Simulation summary

AgCuTeO (P4/nmm), (100) surface, 3.8 Å film; PBEsol; work function: 5.01 eV
Au3Cu(1 1 0) surface (Pmmm), 4.1-Å-thick slab; vdW-DF-cx; work function: 5.28 eV
MgHf2C (R3m), (11-20) surface, 6.5 Å film; PBEsol; work function: 3.31 eV
NbNi4Al5(1 0 1) surface (P4/mmm), 8.4-Å-thick slab; HISS+SOC; work function: 4.27 eV
PtAg (P-3m1), (10-10) surface, 9.6 Å film; LDA (remark: doubtful: the cells may differ in a second way, such as a distortion that only some of them made, so their differences needn't come from the stated change); work function: 5.35 eV
La6Co2N(0 1 0) surface (C2/m), 7.7-Å-thick slab; PBEsol; work function: 2.45 eV
IrRh4(1 1 0) surface (I4/m), 4.2-Å-thick slab; r2SCAN+D3(BJ)-ATM; work function: 4.54 eV
TaNb4Mo5 (P4/mmm), (110) surface, 9.0 Å film; r2SCAN+SOC; work function: 4.51 eV
NbAu4 (I4/mmm), (101) surface, 8.6 Å film; r2SCAN; work function: 4.77 eV
MgHfSn2(10-10) surface (R-3m), 5.7-Å-thick slab; HISS; work function: 3.87 eV
Ti3Ru2Pt (P4/mmm), (110) surface, 8.8 Å film; r2SCAN; work function: 4.41 eV
NbW, (010)-cut slab, approx. thickness: 11 Å, orientation: {100} (parent cubic basis), substitution: Mo for outermost W; PBEsol; work function: 4.00 eV
CuFeSb(1 0 0) surface (P4/nmm), 3.8-Å-thick slab; r2SCAN; work function: 4.58 eV
Pd3In2Sb, (110)-cut slab, ≈12-Å-thick layer with the outermost In substituted by Cd, indices in the ordered crystal's lattice basis; HSE06; work function: 4.54 eV
Pd3CuIn2 (P4/mmm), (101) surface, 9.2 Å film; mBEEF; work function: 4.32 eV
Pd5Ag(0 1 0) surface (Cmmm), 17.6-Å-thick slab; rev-vdW-DF2; work function: 5.20 eV
PdAl3(1 0 0) surface (Pnma), 16.8-Å-thick slab; LDA; work function: 4.12 eV
Sc2TiNbGe2 (P-4m2), (001) surface, 7.3 Å film; PBEsol; work function: 2.79 eV
Sn2Si5C (Cm), (010) surface, 5.8 Å film; LDA; work function: 4.86 eV
LaNi2BiAs (P4/nmm), (100) surface, 8.8 Å film; PBEsol (remark: doubtful: the cells may differ in a second way, such as a distortion that only some of them made, so their differences needn't come from the stated change); work function: 3.98 eV
Fe5Pt2PdNi2(1 1 0) surface (Pmmm), 8.5-Å-thick slab; r2SCAN; work function: 4.92 eV
HfAsP(1 0 0) surface (P4/nmm), 14.3-Å-thick slab; r2SCAN+SOC; work function: 4.42 eV
PdCuSn2(11-20) surface (P-3m1), 4.1-Å-thick slab; PBEsol (remark: doubtful); work function: 4.39 eV
Mn2Fe3Co2 (C2/m), (110) surface, 7.6 Å film; r2SCAN; work function: 4.15 eV
Ti2Cr (I4/mmm), (101) surface, 5.8 Å film; HSE06; work function: 3.38 eV
YNi4Sb2(1 0 0) surface (P42/mnm), 11.1-Å-thick slab; r2SCAN; work function: 4.06 eV
TiCoP (Pnma), (001) surface, 13.5 Å film; r2SCAN+rVV10; work function: 3.80 eV
MoNiB2(0 1 0) surface (P21/m), 9.1-Å-thick slab; r2SCAN; work function: 4.93 eV
BaAg2Zn2(1 0 0) surface (I4/mmm), 9.4-Å-thick slab; HSE06; work function: 3.16 eV
Hf5N4 (I4/m), (100) surface, 10.6 Å film; BLYP; work function: 2.01 eV
WRuCu2Al6(0 1 0) surface (Amm2), 6.4-Å-thick slab; r2SCAN+SOC; work function: 4.57 eV
MoRu2(0001) surface (P63/mmc), 13.0-Å-thick slab; HSE06; work function: 4.49 eV